Calculated properties

compound & space group & case & method & remark & result \\
\hline
bare CoO(100) surface & - & reaction CoCl2(py)* + pyridine(g) → CoCl2(py)2* (py = pyridine) at a top Co atom (originally bonded to 5 O), 1.42 nm² cell & HSE06-D3(BJ)//r2SCAN+rVV10 & not checked against measurements; a state may be metastable & ΔE_uptake of the ligand -0.65 eV \\
cubic diamond (C) & - & Si-Al pair (SiC–AlC), charge +1 & r²SCAN & such values missed their lab check; one k-point can split like atoms by about 0.3 eV & initial-state C 1s BE shift vs. the perfect crystal (avg. of 2 atoms, 1.7 Å from defect center) 0.04 eV; initial-state C 1s core-level binding energy shift relative to the pristine crystal for an atom 1.8 Å from the defect center 0.02 eV; initial-state C 1s BE shift vs. the perfect crystal (avg. of 3 atoms, 2.5 Å from defect center) -0.65 eV; initial-state C 1s core-level binding energy shift relative to the pristine crystal, averaged over 2 atoms at 2.6 Å from the defect center (lower value of 2 inequivalent site types at that distance) 0.67 eV; initial-state C 1s core-level binding energy shift relative to the pristine crystal, averaged over 2 atoms at 2.6 Å from the defect center (higher value of 2 inequivalent site types at that distance) 2.11 eV; initial-state C 1s core-level binding energy shift relative to the pristine crystal for an atom 2.7 Å from the defect center 2.10 eV \\
S diffusion along the Σ7 (321)[-111] symmetric tilt grain boundary in fcc Rh & - & - & GGA-PBEsol & the same calculation in r2SCAN missed its lab check & energy difference between substitutional S and the most stable state of S there 0.00 eV; energy difference between the substitutional S–vacancy pair on Rh sites and the most stable state of S there 0.77 eV; ΔE of the S interstitial or interstitialcy vs. the most stable S configuration there 0.09 eV \\
SiH₃CH₃* → SiH₂CH₃* + H* on Cl-precovered, Si-terminated NiSi₂(111) (9.5 Cl/nm²) & - & 1.15 nm² cell & harmonic transition-state theory on rev-vdW-DF2 & this method missed its lab check on clean surfaces' barriers; the surface itself rearranges; the layer rearranges into a higher form than its reference, and a lower one may exist & lg(k_fwd/s⁻¹) at 200 °C -6.4; lg(k_fwd/s⁻¹) at 300 °C -3.3; lg(k_fwd/s⁻¹) at 400 °C -1.2; log10 of the reverse rate constant in s⁻¹ at 300 °C, per site at unit coverages 5.0; log10 of the reactive sticking coefficient at 300 °C, neglecting site blocking by the layer -16.3 \\
compacted SiO₂ glass & - & reaction Si-O + H2 → Si-H + H-O of one molecule with one Si-O bond, at one 1.65 Å bond picked for a low transition state, with the attacked Si bonded to 4 O, and the leaving O to 2 Si at an angle of 123° to the bond & r2SCAN+rVV10 & barely checked against measurements; the glass is a bond-switching model; probably about 0.2 eV too low, to judge by coupled cluster on molecules & reaction barrier measured from the free molecule and the empty glass 1.73 eV; activation energy relative to the molecule's lowest-energy state next to the bond 1.68 eV \\
near-interface Si dangling bond backed by three Si, SiO₂ on Si(001) & - & 0.7 Å into the Si from interface 2, total charge 0, reaction: Si-H → bare Si + H in a nearby bond & r2SCAN + harmonic transition-state theory & one path at one site in one model; the products have a lower arrangement; only H's modes are counted; no tunnelling; the same calculation in HSE06 missed its lab check & kH/kD for the reverse reaction at 125 °C 2.1; kH/kD for the reverse reaction at 400 °C 1.7 \\
(110)-oriented ZnF₂ surface & - & ligand transfer F* + AlCl2(CH3) → Cl* + AlFCl(CH3), which hands Cl to a top Zn atom (originally bonded to 5 F), 1.65 nm² cell & rev-vdW-DF2//r2SCAN+rVV10 & not checked against measurements & reactant adsorption energy before reaction (negative means binding) -2.32 eV; E_rxn, isolated reactants to isolated products -0.55 eV \\
monoclinic HfO₂ & - & Hf-site Lu (LuHf), charge 0, spin 1/2, about C1 symmetry, nucleus: Hf with 7 O at 2.04 to 2.20 Å, 2.11 Å from the atom with the most spin & PBEsol on HSE06 geometries & a lower, rearranged state exists & atomic spin population (Voronoi partitioning) -0.011 electrons \\
amorphous In-Zn-O with In:Zn = 2:1 & - & In atom (bonded to 5 O; to 6 O without the defect; 2.24 Å from the defect) at an O vacancy with one H 3.8 Å away (charge -1; as H on metal; the missing O was bonded to 3 In and 1 Zn; the metals nearest to the vacant site are Zn at 1.8 Å, In at 1.8 Å, In at 2.2 Å, Zn at 2.9 Å and In at 3.2 Å) & r²SCAN & not checked against measurements; a learned potential made the glass; it may ionize in a larger cell; metals trap two of the electrons, and in HSE06 such forms are almost never as stable as charge +1; without the cell's charged background, about 0.2 eV higher per unit of positive charge; with the core hole its sign may differ & initial-state chemical shift of the In 1s binding energy from its mean in the defect-free film -0.03 eV; In 1s binding energy shift without final-state effects, relative to the same atom in the absence of the defect 0.15 eV \\
an N vacancy near the interface of pseudomorphic Al0.25Ga0.75N on GaN(0001) & - & 1.0 Å into the Al0.25Ga0.75N from interface 1, the Ga face, (0001), of GaN against Al0.25Ga0.75N, total charge +1, reaction: the N vacancy + H2 → 2 H on its cations & HISS + transition-state theory with a kT/h prefactor & one path at one site in one model; not checked against measurements & log10 k_−1 (k_−1 in s⁻¹, reverse step, ZPE-corrected) at 125 °C -14.3; log10 k_−1 (k_−1 in s⁻¹, reverse step, ZPE-corrected) at 400 °C -2.9 \\
amorphous In-Ga-O with In:Ga = 1:5 & - & Ga atom (bonded to 4 O at 1.85 to 1.91 Å), defect-free, quenched sample 5 & r²SCAN & such values missed their lab check; a learned potential made the glass & NQCC C_Q for Ga-71 19.4 MHz; asymmetry parameter η of the electric field gradient tensor 0.73 \\
Si & - & Zn-Sn pair (ZnSi–SnSi), net spin 0 μB at charge 0 and 1 μB at charge -1 & DD-r2SCAN & such values missed their lab check & structural relaxation energy of the q = 0 state from the atomic positions of the q = -1 state 0.09 eV; Huang–Rhys factor on the q = 0 potential energy surface, starting from the q = -1 structure 3.8; effective phonon energy at charge 0, 0/-1 configuration coordinate 23 meV; structural relaxation energy of the q = -1 state from the atomic positions of the q = 0 state 0.10 eV; Huang–Rhys factor on the q = -1 potential energy surface, starting from the q = 0 structure 3.9; effective phonon energy at charge -1, 0/-1 configuration coordinate 24 meV \\
organosilicate glass (SiCOH) with one methyl group to each Si (modelled as Si22C22O33H66) & - & reaction Si-CH3 + HBr → Si-Br + CH4 of one molecule with one Si-CH3 bond, at one 1.84 Å bond picked for a low transition state, with the attacked Si bonded to 3 O and 1 C, and the leaving C to 3 H and 1 Si at angles of 111°, 111° and 112° to the bond & rev-vdW-DF2 on r2SCAN+rVV10 geometries & barely checked against measurements; the glass is a bond-switching model; probably about 0.2 eV too low, to judge by coupled cluster on molecules & reaction barrier measured from the free molecule and the empty glass 0.98 eV; activation energy relative to the molecule's lowest-energy state next to the bond 1.48 eV \\
alpha-Al₂O₃ & R3̄c & vacancy-Hf pair (VO–HfAl), charge 0, spin 1/2, about C1 symmetry, nucleus: Hf with 5 O at 2.02 to 2.34 Å, part of the defect and with the most spin & PBEsol on HSE06 geometries & hardly checked against measurements for such a metal; the orbital term is left out, and may be large; the isotropic part lacks core polarization & ¹⁷⁷Hf Fermi contact hyperfine interaction 6.99 MHz; ¹⁷⁷Hf dipolar HFC A_dip (A∥ = A_iso + 2A_dip) -18.9 MHz \\
amorphous In-Ga-O with In:Ga = 3:1 & - & O atom (of a hydroxyl; neighbours In at 2.19 Å (which has 5 O), In at 2.21 Å (6 O); H at 0.972 Å; 0.97 Å from the defect) at interstitial H (charge +1; as a hydroxyl; nearest metals In at 2.4 Å, In at 2.6 Å, Ga at 2.8 Å, In at 2.8 Å and In at 3.0 Å), 1 eV broadening, energy scale calibrated to ZnO's measured peak & r2SCAN with a full core hole & not checked against measurements; a learned potential made the glass; includes a lasting rearrangement of the glass & O K-edge absorption cross section at the 1st of 2 peaks 1.39 Mb; absolute height of the 2nd of 2 peaks in the oxygen K-edge absorption spectrum 1.03 Mb \\
gaseous BMe2(Me-amd) & - & name: (N,N'-dimethylacetamidinato)dimethylborane & binary-encounter-Bethe (BEB) theory on Hartree-Fock orbitals with an ωB97M-V threshold & not checked against measurements & Maxwellian-averaged ionization rate coefficient at an electron temperature of 2 eV 5.8e-16 m³/s; Maxwellian-averaged ionization rate coefficient at an electron temperature of 3 eV 4.2e-15 m³/s; Maxwellian-averaged ionization rate coefficient at an electron temperature of 5 eV 2.7e-14 m³/s; Maxwellian-averaged ionization rate coefficient at an electron temperature of 10 eV 1.4e-13 m³/s \\
bond-breaking step CH₃CH₂I* → CH₃CHI* + hydrogen adatom on molybdenum (110) with a preadsorbed CH₂CHCH₂ density of 2.7 nm⁻² & - & 1.12 nm² cell & harmonic transition-state theory on r2SCAN+rVV10//rev-vdW-DF2 & the same calculation in rev-vdW-DF2 missed its lab check on clean surfaces' barriers; the barrier may be too high, as the path starts above the reactants' lowest state; any barrier to entering the layer is left out; may be too fast, as any rise to the separated fragments isn't counted; a reactant or product has no intact minimum; further bonds break past the saddle & log10 of the reactive sticking coefficient at 300 °C, neglecting site blocking by the layer -0.3 \\
Pr-doped monoclinic Hf₀.₅Zr₀.₅O₂ (P21/c) with Pr on 18.8% of cation sites and charge-compensating vacancies on 4.69% of O sites & - & stress-free, one quasi-random Hf13Zr13Pr6O61 cell & r2SCAN+rVV10 & not checked against measurements & tr(ε∞)/3 4.57 \\
amorphous In-Ga-O with In:Ga = 1:2 & - & In atom (with a share of the trapped electrons; neighbours O at 2.12, 2.14 and 2.16 Å; nearest metal Ga at 2.74 Å; 1.78 Å from the defect) at an O vacancy (charge 0; the missing O was bonded to 2 In and 1 Ga; nearest metals In at 1.8 Å, Ga at 1.8 Å, In at 2.5 Å, Ga at 3.6 Å and Ga at 3.6 Å) & HSE06 ΔSCF on r2SCAN geometries & not checked against measurements; a learned potential made the glass & ΔEB(In 3d) with respect to the pristine-film In average 0.02 eV \\
a-InGaZnO (In:Ga:Zn = 2:1:3) & - & Zn atom (bonded to 4 O; 3.67 Å from the defect) at an O vacancy with one H 3.7 Å away (charge +1; as H on metal; the missing O was bonded to 3 In and 2 Zn; the metals nearest to the vacant site are Zn at 2.2 Å, In at 2.2 Å, In at 2.3 Å, In at 2.5 Å and Zn at 2.5 Å) & r²SCAN & not checked against measurements; a learned potential made the glass; without the cell's charged background, about 0.2 eV higher per unit of positive charge; with the core hole its sign may differ & initial-state chemical shift of the Zn 1s binding energy from its mean in the defect-free film 0.24 eV; Zn 1s binding energy shift without final-state effects, relative to the same atom in the absence of the defect 0.13 eV \\
F⁻ attack on SiH₂(OSiH₃)–OSiH₃ (molecular model of hydrogen silsesquioxane) in water with cleavage of the Si–O bond & - & 3 further explicit waters, etchant at 1 mol/L, associative path & r2SCAN-D4/SMD//B3LYP-D4 & this method missed its lab check; no saddle was found, so a constrained structure stands in for it & Gibbs energy of activation Δ‡G for TS1 measured from the isolated reactants (formation of the Si-F bond, 25 °C) 45.0 kJ/mol; Gibbs free energy of TS2 (Si–O bond cleavage) relative to the separated reactants at 25 °C 60.6 kJ/mol \\
beta-Ga₂O₃ & - & vacancy-Be pair (VGa–BeGa), charge -1, spin 1/2, on the Ga site with 4 O at a mean 1.84 Å and the Ga site with 6 O at a mean 2.00 Å, about C1 symmetry, nucleus: Ga with 5 O at 1.87 to 1.99 Å, part of the defect, 3.3 Å from the atom with the most spin & HSE & this charge is never the stable one; the ground state is unsure & atomic spin population (Voronoi partitioning) -0.002 electrons; net p-electron spin within the atom's projector augmented-wave sphere -0.001 electrons \\
amorphous Ga-Zn oxide (Ga:Zn = 1:1) & - & Zn atom (bonded to 5 O at 2.02 to 2.18 Å), defect-free, quenched sample 8 & r²SCAN & such values missed their lab check; a learned potential made the glass & ⁶⁷Zn NMR quadrupolar coupling parameter C_Q 15.1 MHz; asymmetry parameter η of the electric field gradient tensor 0.29 \\
hafnon (HfSiO₄) & - & Ti-P pair (TiHf–PSi), charge -2, spin 1/2, about C1 symmetry, nucleus: Ti with 7 O at 2.05 to 2.55 Å, part of the defect and with the most spin & PBEsol on HSE06 geometries & transition-metal guests' couplings missed their lab check; the orbital term is left out, and may be large & dipolar hyperfine constant T for ⁴⁷Ti (A∥ = a_iso + 2T) 16.9 MHz \\
cristobalite-like GeSe₂ & I4̄2d & Ni interstitial defect (Niᵢ), with the pure elements as reservoirs & HSE & a lower state may be missing; a hybrid suits this metal reservoir poorly; not checked against measurements & ΔHf (EF = E_VBM + Eg/2) -0.23 eV; stable charge state q at midgap EF 1 e; energy of formation for net charge +2 with the electron chemical potential at the VBM -1.67 eV; energy of formation for net charge +1 with the electron chemical potential at the VBM -1.45 eV; energy of formation for net charge -1 with the electron chemical potential at the VBM 2.49 eV \\
gas-phase reaction Ir[MeC(NMe)2](CO)₂ + Cl → Ir(CH₃NC(CH₂)NCH₃)(CO)₂ + HCl & - & Me-amd: N,N'-dimethylacetamidinate & transition-state theory with Eckart tunneling on r2SCAN-D4//ωB97X-D3(BJ) & not checked against measurements; overstated, as the saddle lies below the reactants; the pair may be trapped as a complex & log10 of the high-pressure-limit rate constant (cm³ molecule⁻¹ s⁻¹) at 100 °C -9.4; log10 of the high-pressure-limit rate constant (cm³ molecule⁻¹ s⁻¹) at 200 °C -9.4; log10 of the high-pressure-limit rate constant (cm³ molecule⁻¹ s⁻¹) at 300 °C -9.3; log10 of the high-pressure-limit rate constant (cm³ molecule⁻¹ s⁻¹) at 400 °C -9.3 \\
adsorbed Pd monomer on clean ZrO₂(1̄11) (monoclinic phase) & - & - & HSE06+D3(BJ)//r2SCAN+rVV10 & the same calculation in r2SCAN+rVV10 missed its lab check on metal adatoms & adsorption energy referenced to the isolated gas-phase atom (negative if bound) -1.916 eV \\
bare Ir(111) surface & - & band of the Ir-C stretch of CH2 bonded to C and Ir (mixed with the skeletal bend at CH bonded to two C, Ir and Pt; skeletal bend at C bonded to three C and Pt; one mode per cell) at the reacting site after the step Pt(MeCp)Me3 → C9H15Pt* + H* (Pt(MeCp)Me3 dissociates at a C-H bond of the ring's methyl), 1.0 nm² cell & r2SCAN+rVV10 & the product may have lower forms & mean bond distance of the stretching bonds 2.130 angstrom; interatomic force constant along the bond axis, from the Cartesian Hessian 7.2 eV/Å²; relative contribution of the named vibration to the band 35 % \\
gas-phase dissociative ionization e⁻ + AsH(OiPr)2 → AsH(OiPr)⁺ + OiPr + 2 e⁻ & - & - & r2SCAN-D4//ωB97X-D3(BJ) & not checked against measurements & minimum energy thermochemically required for the reaction at 0 K 10.67 eV \\
the first transition state in the aqueous cleavage of the Si-O bond of Si(OH)2-O in the ring Si(OH)2O(SiH2O) (a cluster model of strained SiO2) by H3PO4 with H3O⁺ & - & 3 further explicit waters, etchant at 1 mol/L, its parts already together, associative path; at this point: Si-O forms & B3LYP-D4/C-PCM & - & Si–O_LG distance (LG: leaving group) 1.687 angstrom; imaginary frequency magnitude 66 1/cm; d(Si–O) of the forming bond 2.517 angstrom; ∠(incoming group···central atom–leaving group) 81 degrees \\
amorphous In-Ga-Zn oxide (In:Ga:Zn = 3:2:1) & - & In atom (bonded to 6 O; 3.44 Å from the defect) at an O vacancy holding two H (charge +2; as one H on metal and a hydroxyl; the missing O was bonded to 2 In and 1 Ga; nearest metals In at 2.0 Å, In at 2.1 Å, Ga at 2.8 Å, Ga at 3.0 Å and Ga at 3.4 Å) & HSE06 on r2SCAN geometries & such values missed their lab check, which had only other elements; a learned potential made the glass; the sign means little, as η is near 1 & ¹¹⁵In C_Q -301 MHz \\
P diffusion into the Co/Si-terminated CoSi₂(110) surface & - & 1.2 P atoms/nm², from its most stable site on the surface to that up to 2.15 Å deep & rev-vdW-DF2 & not checked against measurements; the saddle leads to a state with a displaced host atom & overall activation energy (no ZPE) 3.40 eV; ZPE correction to the activation energy -0.01 eV; pre-exp. factor (300 °C) 3.6e+12 s⁻¹ \\